First-principles data

hydroxylated α-cristobalite SiO₂(101) (single silanols, 4.9 OH/nm²), Hf atom (in C9H23HfN3; bonded to 3 N, and to 2 O of the surface) of the adsorbed product of the step O-Hf(NEtMe)3* + H → O-Hf(NEtMe)2(NMeCHMe)* + H2 (earlier: Hf(NEtMe)4 binds at O-H and loses NEtMe as HNEtMe), 0.61 nm⁻² coverage / r²SCAN+rVV10 (remark: the product may have lower forms) / shortest Hf-N bond distance: 2.02 Å / longest Hf–N bond length: 2.11 Å / shortest adsorbate–surface Hf–O distance: 1.99 Å / distance from Hf to the farthest surface O atom bonded to it: 2.53 Å / height relative to the topmost heavy atom of the surface before adsorption: 1.4 Å